{"formula": "Ni–Si–B–P metallic glass (66 at.% Ni, 8 at.% Si, 15 at.% B and 11 at.% P)", "xc": "DFT-r2SCAN", "remark": "a learned potential made the glass", "constant-volume specific heat (harmonic approximation, 500 K) [J/g·K]": 0.510, "constant-volume specific heat (harmonic approximation, 600 K) [J/g·K]": 0.519}
{"formula": "a-NbO (atomic ratio Nb:O = 28.6:71.4)", "case": "Agᵢ, ⟨…⟩ over sites", "xc": "DFT-HSE06", "remark": "this method missed its lab check; a learned potential made the glass", "+2 → +1 charge transition level above the valence band top, atoms fixed in the relaxed structure of charge state +2 [eV]": 2.37, "E_C − E_t, vertical transition +2 → +1 [eV]": 1.94}
{"formula": "amorphous titanium tellurium oxide (Te/(Ti+Te) = 0.43)", "xc": "r2SCAN+rVV10", "remark": "a learned potential made the glass", "clamped-ion relative permittivity": 5.08, "ε_static": 26.4}
{"formula": "a-ZrTiLaOx (Zr:Ti:La = 50:30:20)", "xc": "r2SCAN+rVV10", "remark": "a learned potential made the glass", "κ_min (Cahill-Pohl, 300 K) [W/(m K)]": 1.0, "Cahill–Pohl κ_min(T → ∞) [W/(m K)]": 1.2, "v_L [km s⁻¹]": 5.67, "transverse sound velocity [km s⁻¹]": 2.82}
{"formula": "a-BiNbTeOx (Bi:Nb:Te = 16:15:69)", "xc": "r2SCAN+rVV10", "remark": "a learned potential made the glass", "average BEC of Bi [e]": 4.60, "average BEC of Nb [e]": 6.21, "average BEC of O [e]": -2.34, "average BEC of Te [e]": 4.34}
{"formula": "a-ZrAlTaOx (Zr:Al:Ta = 66:21:13)", "xc": "r2SCAN+rVV10", "remark": "a learned potential made the glass", "density ρ [g/cc]": 5.676, "elastic modulus [GPa]": 147.725, "cation coordination number (mean)": 6.160, "bond length (mean) [Å]": 2.070, "formation energy per atom (E_form) [eV/atom]": -3.492}
{"formula": "a-HfTiAlOx (Hf:Ti:Al = 76:13:11)", "xc": "r2SCAN+rVV10", "remark": "a learned potential made the glass", "density ρ [g/cc]": 8.30}
{"formula": "a-TaBaLaGeOx (Ta:Ba:La:Ge = 52:19:17:12)", "xc": "r2SCAN+rVV10", "remark": "a learned potential made the glass", "clamped-ion relative permittivity": 3.86, "ε_static": 18.6}